At the DFT (r2SCAN) level, tetragonal Au2Zn2Sn (I4/mmm) shows an electronic density of states at the Fermi level N(EF) of 0.28 per eV per atom.